RPBE//r2SCAN+rVV10 predicts that the reaction O(surface) + F2(g) → 2 F(surface) + 1/2 O2(g) on F-terminated α-cristobalite SiO2(101) surface (4.9 F/nm²) after replacement of 0.6 O atoms per nm² with 2 F each (1.63 nm² cell) (remark: not checked against measurements) has a mean energy change of the reaction on going from zero to this coverage of -3.67 eV.

HSE06 on r2SCAN geometries gives an In atom (bonded to 5 O at 2.05 to 2.23 Å) in amorphous mixed oxide of indium, gallium and zinc in the atomic proportions 4:2:3 (defect-free, quenched sample 4) (remark: such values missed their lab check, which had only other elements; a learned potential made the glass) a ¹¹⁵In nuclear quadrupole coupling constant (C_Q) of -296 MHz.

r²SCAN predicts that 4H-SiC:N (P63mc, 1.56% of Si sites, [N] = 7.6×10²⁰ cm⁻³) (periodic array of neutral dopants, site beside 4 C (quasi-cubic), at the undoped r2SCAN lattice, site symmetry m, no spin-orbit coupling) (remark: not checked against measurements; another form is close in energy, and other methods may prefer it) has a shift ΔE of the lowest CBM-derived majority-spin level upon doping of -0.109 eV, a spectral weight of the lowest CBM-derived majority-spin level of 22 %, a dopant-induced energy shift of the second-lowest level arising from conduction-band-edge splitting in the majority-spin channel of 0.040 eV, a spectral weight of the second-lowest level into which the conduction band edge splits (majority spin) of 64 %, a shift on doping of the third-lowest level into which the conduction band edge splits (majority spin) of 0.130 eV and a spectral weight of the third-lowest level into which the conduction band edge splits (majority spin) of 8 %.

HSE06-D3(BJ)//r2SCAN+rVV10 predicts that the reaction [C4H9O3P]H* + Hf(NMe2)4 → [C4H9O3P]Hf(NMe2)3* + HNMe2 (Hf(NMe2)4 = tetrakis(dimethylamido)hafnium) at a full inhibitor layer of butylphosphonic acid (bound by BuPO3H2 + OH* → PC4H10O3* + H2O; 4.7 per nm²), less one molecule per cell, on a-Ta2O5 (4.7 OH/nm²) (1.27 nm² cell) (remark: not checked against measurements; one patch of a glass that a learned potential made; the reference layer relaxed to a lower form; the slab has a lower form) has a transition-state energy relative to the separated reactants of -0.87 eV, an activation barrier relative to the adsorbed state of 0.02 eV, a reaction energy from the separated reactants to the adsorbed products of -1.85 eV and a ΔE_rxn (separated reactants → separated products) of -1.42 eV.

transition-state theory on rev-vdW-DF2//r2SCAN+rVV10 gives H2 adsorbed on a full inhibitor layer of benzenethiol (bound by PhSH + NH2* → C6H5S* + NH3; 3.4 per nm²) on a-Si3N4 with 4.3 NH2/nm² and 4.3 NH/nm² (1.16 nm² cell, gas at 10 Pa) (remark: r2SCAN+rVV10 missed its lab check on layers' densities and losses; one patch of a glass that a learned potential made; the slab has a lower form) a log10 of the equilibrium fractional coverage of the molecular (non-dissociated) precursor state at 250 °C, ignoring its reactions of -7.7.

r2SCAN-D4//rev-vdW-DF2 gives solid GeBr4 (molecular crystal, space group Pa-3, 8 formula units per primitive cell) (remark: the same calculation in rev-vdW-DF2 missed its lab check on differences between like compounds) a sublimation energy excluding zero-point and thermal contributions of 54.6 kJ mol⁻¹, a ΔH_subl at T = 298 K of 49.7 kJ mol⁻¹ and a ΔE_disp (D4 part of the static sublimation energy) of 35.6 kJ mol⁻¹.

optB88-vdW//PBE0-D3(BJ) predicts that the gas-phase reaction SiH2Cl2 → SiHCl + HCl (remark: the same calculation in ωB97M-V missed its lab check on main-group barriers; the saddle lies below the separated products) has an activation enthalpy ΔH‡ at 298 K, one step of 257.3 kJ mol⁻¹.

RPBE//rev-vdW-DF2 gives Al(N(CH3)3) dissociation to Al + N(CH3)3 (all species adsorbed on Ni(111)) (remark: this method puts whole depositions too far uphill) a reaction energy at infinite separation of the adsorbed species of 0.80 eV.

r²SCAN predicts that cubic elemental tantalum (Ta) [No. 229] (in uniaxial strain normal to (111), lateral lattice held) has a tensile stress (true) at 1.2% extension of 3.52 GPa, a tensile stress (true) at 3% extension of 8.52 GPa, a tensile stress (true) at 6% extension of 15.6 GPa, a tensile stress (true) at 9% extension of 20.8 GPa, a tensile stress (true) at 12% extension of 24.1 GPa and a tensile stress (true) at 15% extension of 26.1 GPa.

r2SCAN+rVV10 predicts that P21/c ZrO2 (clamped to the polar phase's (111) plane at +2% biaxial strain, in its own lowest orientation) has a cell volume normalised by the number of cation sites of 33.93 Å3 and an in-plane film stress, averaged over the two in-plane directions (tensile > 0) of -1.7 GPa.

r2SCAN + spin-orbit coupling gives monoclinic RbTe6 [No. 15] (r2SCAN structure, axes b < a < c) (remark: without dispersion, so weakly bound layers or chains may lie too far apart) a product of bulk resistivity and electron mean free path ρ0λ (constant λ, conductivity averaged over directions) of 40.7 ×10⁻¹⁶ Ω m².

HSE06 on r2SCAN geometries gives an O atom (bonded to 3 Ga; 2.85 Å from the defect) at an O vacancy (charge 0; the missing O was bonded to 1 In and 2 Ga; nearest metals Ga at 2.0 Å, In at 2.0 Å, Ga at 2.7 Å, Ga at 3.2 Å and In at 3.5 Å) in non-crystalline In-Ga oxide of metal composition In:Ga = 3:1 (remark: such values missed their lab check; a learned potential made the glass) a ¹⁷O C_Q of 4.93 MHz.

PBE0-D3(BJ)//ωB97X-D3(BJ) predicts that the ZrCl2(O2CH) + Cl⁺ + 2e⁻ channel in the electron ionization of gas-phase ZrCl3(O2CH) (remark: not checked against measurements) has a thermochemical threshold at 0 K of 17.62 eV.

DFT-LDA gives Bi-doped tetragonal (P42/nmc) ZrO2 with Bi on 12.5% of cation sites and compensating vacancies on 3.12% of O sites (stress-free, one quasi-random Zr28Bi4O62 cell) (remark: the same calculation in r2SCAN+rVV10 missed its lab check; the tetragonal cell is distorted, and is tetragonal only on average) an εr^S (static, mean) of 37.1, a lowest eigenvalue of the clamped static dielectric tensor of 26.0, an intermediate principal static κ at fixed strain of 38.5 and a largest principal static dielectric constant at fixed strain of 46.8.

HISS predicts that a-In-Ga-O (In:Ga = 1:1) containing an O_i defect (at a site where it rests at charge 0 as a peroxide ion, with O bonded to Ga at 1.90 Å, In at 2.43 Å, and O bonded to In at 2.12 Å, In at 2.14 Å) (remark: a learned potential made the glass; not checked against measurements, and a related check on crystals missed; a single hole may be bound too weakly; one site in one model) has an effective correlation energy U_eff of -1.19 eV.

ωB97M-V//ωB97X-D3(BJ) gives the gas-phase dissociative ionization e⁻ + MoSCl4 → MoCl4 + S⁺ + 2 e⁻ (remark: not checked against measurements; unsure, as CCSD(T) disagrees) a thermochemical threshold at 0 K of 12.81 eV.

LAK on r2SCAN geometries predicts that an O atom (bonded to 4 Zn; 2.76 Å from the defect) at an O vacancy holding two H (charge +2; as one H on metal and a hydroxyl; the missing O was bonded to 2 In and 1 Zn; nearest metals In at 2.0 Å, Zn at 2.5 Å, Zn at 2.8 Å, Zn at 3.7 Å and Ga at 4.0 Å) in low-density amorphous InGaZnO4 (4.75 g/cm³) (remark: such values missed their lab check; a learned potential made the glass; includes a lasting rearrangement of the glass) has a ¹⁷O C_Q of 2.26 MHz.

PBEsol on rescaled r2SCAN geometries gives Cl at an interstitial site in cubic zirconium(III) nitride (ZrN) [No. 225] (most stable site, Cl takes a site of N and pushes that atom out, Cl next to 4 N and 6 Zr, host N displaced off the lattice sites, Cl taken from HCl with release of H2) (remark: not checked against measurements; the small cell strains the interstitial, raising its energy) a solution energy E_sol excluding zero-point energy of 7.49 eV and a solution energy including r2SCAN zero-point energy of 7.51 eV.

HSE predicts that an extra H atom at the dangling bond of a C atom bound to three Si atoms in the vicinity of the Al2O3/4H-SiC(0001) interface (1.1 Å into the 4H-SiC from interface 2, the C face, (000-1), of 4H-SiC against Al2O3) (remark: one site in one model) has a spin-only total magnetic moment of the supercell, charge state 0 of 0.00 μ_B.

r2SCAN ΔSCF on r2SCAN+rVV10 geometries gives a surface O atom (bonded to H and 2 Al; donating an H bond to F; 2.0 Å below the adsorbate-free surface's top heavy atom) beside reacted HF (split into F (on Al) and H (on O)) on amorphous Al2O3 with 7.2 F atoms/nm² (coverage 0.90 per nm²) (remark: its lab check passed, but had no case like this; one small patch, and a learned potential made the glass; the surface is metastable, as it has a lower form; other products may be lower) an O 1s BE (vs. E_vac of the adsorbate-free surface, one-point calibration to experiment) of 539.63 eV, a binding energy offset of the oxygen 1s photoemission peak from the substrate's own peak of 1.91 eV, an initial-state part of BE(O 1s) − BE(substrate O 1s) of 0.99 eV and a final-state contribution to the O 1s core-level shift relative to the substrate peak of 0.92 eV.

PBEsol ΔSCF on r2SCAN+rVV10 geometries predicts that an N atom (bonded to 3 Si, and to Si of the surface) of intact adsorbed trisilylamine on CoSi2(111) (bare, Si-Co-Si termination) (coverage 0.91 per nm²) (remark: not checked against measurements; at best metastable, as a reacted form is lower) has a nitrogen 1s core-electron binding energy shift (ΔCEBE) from N bonded to 3 Si in gaseous SiH3(NSi2H6), after addition of the work function of the surface without adsorbate of -0.07 eV.

B2GP-PLYP-D3(BJ)//ωB97X-D3(BJ) predicts that the removal of one bromine atom from an isolated NbBr3 molecule to leave NbBr2 (remark: not checked against measurements) has a D_0 of 3.73 eV.

harmonic transition-state theory on RPBE//rev-vdW-DF2 gives HCOOH* + O* → HCOO* + OH* over Mo(110) at an O precoverage of 6.2 per nm² (1.12 nm² cell) (remark: the layer rearranges into a higher form than its reference, and a lower one may exist) a log10(kf/s⁻¹) at 200 °C, per site at unit coverages of 12.5, a log10(kf/s⁻¹) at 300 °C, per site at unit coverages of 12.5, a log10(kf/s⁻¹) at 400 °C, per site at unit coverages of 12.6 and a 300 °C reverse rate constant per site at unit coverages, log10(k/s⁻¹) of 7.5.

rev-vdW-DF2 gives the PO(a) → O(a) + P(a) dissociation step on the Al/Co-terminated CoAl(110) facet (remark: not checked against measurements) a reaction energy at infinite separation of the adsorbed species of -0.53 eV.